Computed values

With HSE06 on r2SCAN geometries, we obtain for a Zn atom (bonded to 4 O at 1.89 to 2.22 Å) in InGaZnO₄ in the amorphous state (defect-free, melt-quenched sample 8) (remark: such values missed their lab check; a learned potential made the glass) a ⁶⁷Zn NMR quadrupolar coupling parameter C_Q of 38.0 MHz.

Calculations on a Zn atom (bonded to 4 O; to 3 O without the defect; 3.69 Å from the defect) at interstitial H (charge -1; as H on metal; nearest metals Zn at 1.7 Å, Zn at 1.8 Å, Ga at 2.2 Å, Zn at 2.9 Å and Zn at 3.1 Å) in a-In–Ga–Zn–O with cation ratio In:Ga:Zn = 1:1:2 with LAK on r2SCAN geometries (remark: such values missed their lab check; a learned potential made the glass; usually not the lowest form at this charge; includes a lasting rearrangement of the glass) yield a ⁶⁷Zn NMR quadrupolar coupling parameter C_Q of -22.5 MHz.